Simulation summary

scalar-relativistic PBE0 gives a pair of neutral Ti and Os atoms in vacuum (lowest-lying state found, central collision (b = 0), energy in the centre-of-mass frame) (remark: not checked against measurements; lacks spin-orbit coupling, which matters here) a distance of closest approach at 1 eV of 1.527 Å, a distance of closest approach at 3 eV of 1.486 Å, a distance of closest approach at 10 eV of 1.390 Å, a distance of closest approach at 30 eV of 1.248 Å and a distance of closest approach at 100 eV of 1.043 Å.
scalar-relativistic r²SCAN gives a pair of neutral N and Ag atoms in vacuum (lowest-lying state found, central collision (b = 0), energy in the centre-of-mass frame) (remark: not checked against measurements) a distance of closest approach at 1 eV of 1.560 Å, a distance of closest approach at 3 eV of 1.460 Å, a distance of closest approach at 10 eV of 1.282 Å, a distance of closest approach at 30 eV of 1.076 Å, a distance of closest approach at 100 eV of 0.835 Å and a distance of closest approach at 300 eV of 0.637 Å.
scalar-relativistic r²SCAN predicts that a pair of neutral Cd and Ir atoms in vacuum (lowest-lying state found, central collision (b = 0), energy in the centre-of-mass frame) (remark: not checked against measurements) has a distance of closest approach at 300 eV of 0.986 Å, a distance of closest approach at 1000 eV of 0.744 Å and a distance of closest approach at 3000 eV of 0.548 Å.
scalar-relativistic CCSD(T) predicts that a pair of neutral O and Ca atoms in vacuum (lowest-lying state found, central collision (b = 0), energy in the centre-of-mass frame) (remark: not checked against measurements; less sure, as one determinant describes the pair poorly) has a distance of closest approach at 100 eV of 0.747 Å.
scalar-relativistic PBE0 gives an isolated pair of neutral B and Ba atoms (lowest electronic state found, head-on collision, by centre-of-mass energy) (remark: not checked against measurements) a distance of closest approach at 1000 eV of 0.4156 Å and a distance of closest approach at 3000 eV of 0.2606 Å.
scalar-relativistic PBE0 gives a pair of neutral N and Fe atoms in vacuum (lowest-lying state found, central collision (b = 0), energy in the centre-of-mass frame) (remark: not checked against measurements) a distance of closest approach at 1 eV of 1.240 Å, a distance of closest approach at 3 eV of 1.175 Å, a distance of closest approach at 10 eV of 1.050 Å, a distance of closest approach at 30 eV of 0.891 Å, a distance of closest approach at 100 eV of 0.701 Å and a distance of closest approach at 300 eV of 0.537 Å.
scalar-relativistic LDA gives an isolated pair of neutral Sr and Lu atoms (lowest electronic state found, head-on collision, by centre-of-mass energy) (remark: not checked against measurements) a distance of closest approach at 1 eV of 2.397 Å, a distance of closest approach at 3 eV of 2.117 Å, a distance of closest approach at 10 eV of 1.778 Å, a distance of closest approach at 30 eV of 1.485 Å, a distance of closest approach at 100 eV of 1.179 Å and a distance of closest approach at 300 eV of 0.928 Å.
scalar-relativistic MP2 gives an isolated pair of neutral Ni and Kr atoms (lowest electronic state found, head-on collision, by centre-of-mass energy) (remark: not checked against measurements; far from CCSD(T), as second order isn't enough) a distance of closest approach at 1 eV of 1.702 Å, a distance of closest approach at 3 eV of 1.620 Å and a distance of closest approach at 10 eV of 1.455 Å.
scalar-relativistic ωB97M-V gives a pair of neutral Mg and V atoms in vacuum (lowest-lying state found, central collision (b = 0), energy in the centre-of-mass frame) (remark: not checked against measurements) a distance of closest approach at 1000 eV of 0.4208 Å and a distance of closest approach at 3000 eV of 0.2682 Å.
scalar-relativistic CCSD(T) predicts that a pair of neutral B and Si atoms in vacuum (lowest-lying state found, central collision (b = 0), energy in the centre-of-mass frame) (remark: not checked against measurements; less sure, as one determinant describes the pair poorly) has a distance of closest approach at 1 eV of 1.423 Å and a distance of closest approach at 3 eV of 1.346 Å.
scalar-relativistic Hartree-Fock gives a single gas-phase pair of neutral Kr atoms (lowest-lying state found, central collision (b = 0), energy in the centre-of-mass frame) (remark: the same calculation in r2SCAN missed its lab check on noble gases' repulsion below 80 eV) a distance of closest approach at 1000 eV of 0.625 Å and a distance of closest approach at 3000 eV of 0.4394 Å.
scalar-relativistic LDA gives a pair of neutral S and Lu atoms in vacuum (lowest-lying state found, central collision (b = 0), energy in the centre-of-mass frame) (remark: not checked against measurements) a distance of closest approach at 1000 eV of 0.572 Å and a distance of closest approach at 3000 eV of 0.4042 Å.
scalar-relativistic MP2 gives a pair of neutral Rb and Xe atoms in vacuum (lowest-lying state found, central collision (b = 0), energy in the centre-of-mass frame) (remark: not checked against measurements) a distance of closest approach at 1 eV of 2.818 Å, a distance of closest approach at 3 eV of 2.468 Å, a distance of closest approach at 10 eV of 2.069 Å, a distance of closest approach at 30 eV of 1.691 Å, a distance of closest approach at 100 eV of 1.290 Å and a distance of closest approach at 300 eV of 0.972 Å.
scalar-relativistic ωB97M-V predicts that a pair of neutral S and Ag atoms in vacuum (lowest-lying state found, central collision (b = 0), energy in the centre-of-mass frame) (remark: not checked against measurements) has a distance of closest approach at 1000 eV of 0.556 Å and a distance of closest approach at 3000 eV of 0.3795 Å.
scalar-relativistic ωB97M-V predicts that an isolated pair of neutral F and Ge atoms (lowest electronic state found, head-on collision, by centre-of-mass energy) (remark: not checked against measurements) has a distance of closest approach at 1000 eV of 0.4136 Å and a distance of closest approach at 3000 eV of 0.2695 Å.
scalar-relativistic Hartree-Fock gives a pair of neutral K and Cu atoms in vacuum (lowest-lying state found, central collision (b = 0), energy in the centre-of-mass frame) (remark: not checked against measurements) a distance of closest approach at 3 eV of 1.909 Å, a distance of closest approach at 10 eV of 1.516 Å, a distance of closest approach at 30 eV of 1.224 Å, a distance of closest approach at 100 eV of 0.931 Å, a distance of closest approach at 300 eV of 0.705 Å and a distance of closest approach at 1000 eV of 0.508 Å.
scalar-relativistic r²SCAN predicts that a pair of neutral H and O atoms in vacuum (lowest-lying state found, central collision (b = 0), energy in the centre-of-mass frame) (remark: not checked against measurements) has a distance of closest approach at 1000 eV of 0.0765 Å.
scalar-relativistic CCSD(T) gives a pair of neutral Na and Co atoms in vacuum (lowest-lying state found, central collision (b = 0), energy in the centre-of-mass frame) (remark: not checked against measurements) a distance of closest approach at 1 eV of 1.827 Å, a distance of closest approach at 3 eV of 1.622 Å, a distance of closest approach at 10 eV of 1.349 Å, a distance of closest approach at 30 eV of 1.101 Å, a distance of closest approach at 100 eV of 0.850 Å and a distance of closest approach at 300 eV of 0.618 Å.
scalar-relativistic PBE0 gives a pair of neutral Cr and As atoms in vacuum (lowest-lying state found, central collision (b = 0), energy in the centre-of-mass frame) (remark: not checked against measurements) a distance of closest approach at 1 eV of 1.790 Å, a distance of closest approach at 3 eV of 1.688 Å, a distance of closest approach at 10 eV of 1.503 Å, a distance of closest approach at 30 eV of 1.277 Å, a distance of closest approach at 100 eV of 1.013 Å and a distance of closest approach at 300 eV of 0.776 Å.
scalar-relativistic CCSD(T) predicts that a pair of neutral N and Hf atoms in vacuum (lowest-lying state found, central collision (b = 0), energy in the centre-of-mass frame) (remark: not checked against measurements; lacks spin-orbit coupling, which matters here; less sure, as one determinant describes the pair poorly) has a distance of closest approach at 100 eV of 0.847 Å.
scalar-relativistic MP2 gives a pair of neutral Cr and Hf atoms in vacuum (lowest-lying state found, central collision (b = 0), energy in the centre-of-mass frame) (remark: not checked against measurements; lacks spin-orbit coupling, which matters here; far from CCSD(T), as second order isn't enough) a distance of closest approach at 10 eV of 1.348 Å and a distance of closest approach at 30 eV of 1.222 Å.
scalar-relativistic PBE0 predicts that a pair of neutral Ti and Cd atoms in vacuum (lowest-lying state found, central collision (b = 0), energy in the centre-of-mass frame) (remark: not checked against measurements) has a distance of closest approach at 1 eV of 2.221 Å, a distance of closest approach at 3 eV of 1.993 Å, a distance of closest approach at 10 eV of 1.684 Å, a distance of closest approach at 30 eV of 1.388 Å, a distance of closest approach at 100 eV of 1.078 Å and a distance of closest approach at 300 eV of 0.826 Å.
scalar-relativistic CCSD(T) predicts that a single gas-phase pair of neutral Ba atoms (lowest-lying state found, central collision (b = 0), energy in the centre-of-mass frame) (remark: not checked against measurements; less sure, as one determinant describes the pair poorly) has a distance of closest approach at 1 eV of 3.153 Å.
scalar-relativistic Hartree-Fock gives a pair of neutral Ru and Re atoms in vacuum (lowest-lying state found, central collision (b = 0), energy in the centre-of-mass frame) (remark: not checked against measurements; lacks spin-orbit coupling, which matters here) a distance of closest approach at 10 eV of 1.677 Å, a distance of closest approach at 30 eV of 1.412 Å and a distance of closest approach at 100 eV of 1.169 Å.
scalar-relativistic r²SCAN predicts that an isolated pair of neutral Se and Ag atoms (lowest electronic state found, head-on collision, by centre-of-mass energy) (remark: not checked against measurements) has a distance of closest approach at 1 eV of 1.847 Å, a distance of closest approach at 3 eV of 1.758 Å, a distance of closest approach at 10 eV of 1.586 Å, a distance of closest approach at 30 eV of 1.374 Å, a distance of closest approach at 100 eV of 1.120 Å and a distance of closest approach at 300 eV of 0.894 Å.
scalar-relativistic LDA gives a pair of neutral Cu and W atoms in vacuum (lowest-lying state found, central collision (b = 0), energy in the centre-of-mass frame) (remark: not checked against measurements; lacks spin-orbit coupling, which matters here) a distance of closest approach at 1 eV of 1.749 Å, a distance of closest approach at 3 eV of 1.670 Å, a distance of closest approach at 10 eV of 1.510 Å, a distance of closest approach at 30 eV of 1.310 Å and a distance of closest approach at 100 eV of 1.073 Å.
scalar-relativistic Hartree-Fock predicts that a pair of neutral Mg and W atoms in vacuum (lowest-lying state found, central collision (b = 0), energy in the centre-of-mass frame) (remark: not checked against measurements; lacks spin-orbit coupling, which matters here) has a distance of closest approach at 1 eV of 2.335 Å, a distance of closest approach at 3 eV of 2.043 Å, a distance of closest approach at 10 eV of 1.675 Å, a distance of closest approach at 30 eV of 1.346 Å and a distance of closest approach at 100 eV of 1.031 Å.
scalar-relativistic PBE0 gives a pair of neutral Ni and Tl atoms in vacuum (lowest-lying state found, central collision (b = 0), energy in the centre-of-mass frame) (remark: not checked against measurements) a distance of closest approach at 300 eV of 0.896 Å, a distance of closest approach at 1000 eV of 0.664 Å and a distance of closest approach at 3000 eV of 0.4882 Å.
scalar-relativistic r²SCAN gives a pair of neutral Sn and Au atoms in vacuum (lowest-lying state found, central collision (b = 0), energy in the centre-of-mass frame) (remark: not checked against measurements) a distance of closest approach at 1000 eV of 0.763 Å and a distance of closest approach at 3000 eV of 0.561 Å.
scalar-relativistic PBE0 predicts that a pair of neutral F and Kr atoms in vacuum (lowest-lying state found, central collision (b = 0), energy in the centre-of-mass frame) (remark: not checked against measurements) has a distance of closest approach at 1000 eV of 0.4352 Å and a distance of closest approach at 3000 eV of 0.284 Å.
scalar-relativistic PBE0 gives an isolated pair of neutral C and Xe atoms (lowest electronic state found, head-on collision, by centre-of-mass energy) (remark: not checked against measurements) a distance of closest approach at 1000 eV of 0.4399 Å and a distance of closest approach at 3000 eV of 0.2775 Å.
scalar-relativistic Hartree-Fock gives a pair of neutral Na and Ir atoms in vacuum (lowest-lying state found, central collision (b = 0), energy in the centre-of-mass frame) (remark: not checked against measurements) a distance of closest approach at 300 eV of 0.758 Å, a distance of closest approach at 1000 eV of 0.536 Å and a distance of closest approach at 3000 eV of 0.3685 Å.